First-principles data

r2SCAN gives orthorhombic CuGaSeS [I212121] an incompressibility of 77 GPa. r2SCAN+rVV10 with independent particles and HSE06's gap, at long wavelengths predicts that monoclinic MgP3Te [P21] has a Δn(ω→0) in the IPA of 0.438 and a n(0) (IPA) of 2.80. r2SCAN+rVV10 gives cubic Ag3Sn3Ge2P6(110) surface [I-43m] an ionization energy of 5.02 eV. linear response in r2SCAN gives rhombohedral Nb3As2Te2 [R3m] a λe-ph of 0.60.